Compound; Space group; Method; Compression modulus [GPa]
C12H7Br3O; P-1, No. 2; r2SCAN+rVV10; 10